crystal & symmetry & system & theory & remark & ΔE$_{sub}$ [eV] \\
\hline
Cu$_{11}$In$_9$ & P2/m & Zn dopant on an In site (site 1 of 5), 1 out of 18 & DFT-HSE06 & - & -0.2 \\
tetragonal SnHgCu$_{2}$Te$_{4}$ & I$\bar{4}$2m & substitutional Mn on the Hg site, 1 of 4 replaced & MACE-MPA-0 (machine-learned potential) & - & 0.0 \\
AgNCO & P2$_1$/m & Ca dopant on an Ag site, 1 out of 8 & DFT-HSE06 & doubtful: it includes the strain energy of another functional's geometry & -3.3 \\
HfZr3S6 & C2/m & Te substituting for S (site 2 of 2), 1 in 18 & DFT-HSE06 & doubtful: the cells may differ in a second way, such as a distortion that only some of them made, so their differences needn't come from the stated change & 1.4 \\
Pd3In & Pm-3m & Sc substituting for Pd, 1 in 24 & DFT-PBEsol & - & -2.2 \\
W$_2$C & Pbcn & P dopant on a C site, 1 out of 8 & DFT-r2SCAN & - & 2.4 \\
Sc$_2$AlN & P6$_3$/mmc & In dopant on an Al site, 1 out of 8 & DFT-HSE06 & - & -0.2 \\
WSn3S5Se3 & Cm & P substituting for S (site 1 of 3), 1 in 10 & DFT-r2SCAN & - & 1.5 \\
Nb$_{13}$Rh$_3$ & Amm2 & Au dopant on a Rh site (next to 12 Nb and 2 Rh), 1 out of 6 & N12 & doubtful: it includes the strain energy of another functional's geometry & 0.8 \\
B3 AlP & - & vanadium dopant on an Al site, 1 out of 27 & DFT (LDA) & doubtful: it includes the strain energy of another functional's geometry & 2.0 \\
Na$_2$GeSe$_3$ & P2$_1$/c & P dopant on a Se site (site 2 of 3), 1 out of 12 & DFT-HSE06 & - & 2.4 \\
V$_2$GaC MAX phase & - & Co dopant on a Ga site, 1 out of 8 & DFT-r2SCAN & - & 1.2 \\